First-principles data

[r2SCAN+rVV10] freestanding (101)-oriented tetragonal ZrO₂ (P42/nmc) thin film with a thickness of 5 cation layers, nitrogen incorporated at both surfaces, 1 × (2 N replacing 3 O) per side in each 45 Å² surface cell, axes of the 3.6 × 3.6 × 5.2 Å cell (remark: not checked against measurements; it may have no barrier to the lower form; only metastable): mean cation–O bond length for 4-coordinate O on the higher-vacuum-level side = 2.18 Å, average Bader charge of O bonded to 4 cations at the surface with the higher vacuum level = -1.35 e
[r2SCAN+rVV10] a free-standing (110) film of 6 cation layers cut from tetragonal (P42/nmc) HfO2, indexed on a 3.6 × 3.6 × 5.2 Å cell, with 1 × (O replaced by NH) on each face per 26 Å² cell (remark: not checked against measurements; the film left that phase as it relaxed, and what it became depends on the search): avg. bond length of surface O (CN = 4) = 2.22 Å, mean Bader charge q_B of μ_4-O at the surface = -1.35 e
[r2SCAN+rVV10] freestanding (110)-oriented tetragonal Hf₀.₅Zr₀.₅O₂ (P42/nmc) thin film with a thickness of 6 cation layers, indices defined for lattice constants 3.6, 3.6, 5.2 Å, hafnium and zirconium occupying alternate planes, double-sided adsorption with 2 NH₃ per side in a 26 Å² cell (remark: not checked against measurements; it may have no barrier to the lower form; only metastable): avg. bond length of surface O (CN = 4) = 2.21 Å, mean Bader charge q_B of μ_4-O at the surface = -1.34 e, avg. M–OH bond length (surface OH, bound to 2 cations) = 2.30 Å, average Bader charge of surface OH bonded to 2 cations = -0.72 e
[r2SCAN+rVV10] isolated slab of 12 cation layers cleaved from bulk α-Al₂O₃ (corundum, R3̄c) along the (101̄0) plane, indexing cell 4.8 Å × 4.8 Å × 13.0 Å, HCl uptake of 3 per 62 Å² per side (remark: not checked against measurements): avg. bond length of surface O (CN = 4) = 1.90 Å, mean Bader charge q_B of μ_4-O at the surface = -1.68 e, avg. M–OH bond length (surface OH, bound to 2 cations) = 1.83 Å, average Bader charge of surface OH bonded to 2 cations = -0.86 e, avg. M–OH bond length (surface OH, bound to 3 cations) = 1.97 Å, average Bader charge of surface OH bonded to 3 cations = -0.88 e